With r2SCAN+rVV10//rev-vdW-DF2, we obtain for the surface reaction C2H5* + O* ⟶ CH3CH* + OH* on the Ru(10-15) slab (remark: the same calculation in rev-vdW-DF2 missed its lab check) an E_act vs. separately adsorbed reactants of 1.68 eV.

Calculations on the reaction Mo(N(CH3)2)4* + O* → Mo(CH3NCH2)(N(CH3)2)3* + OH* on Mo(321) with r2SCAN+rVV10//rev-vdW-DF2 (remark: the same calculation in rev-vdW-DF2 missed its lab check) yield an E_act vs. separately adsorbed reactants of 1.08 eV.